Simulation summary

At the HSE06 with spin-orbit coupling level, ε-indium monoselenide (P-6m2) shows a Rashba character of the spin texture around the conduction band minimum in HSE06 of 0.00 %, a valley splitting at the valence band maximum (HSE06) of 0.000 meV and a HSE06+SOC band gap indirectness (E_dir − E_g) of 0.00 eV.